DFT results

Formula	Case	Theory	Proportion of Sc 3d character in the extra electron's orbital at the rearranged anion geometry [%]	Proportion of Sc 4s character in the extra electron's orbital at the rearranged anion geometry [%]	Contribution from outside the free atoms' occupied shells to the added electron's orbital in the rearranged anion [%]	Square root of the mean-square radius of the rearranged anion's excess-electron orbital [Å]
gaseous Sc(vinyl)3	name: trivinylscandium	ωB97M-V//ωB97X-D3(BJ)	55	26	16	2.0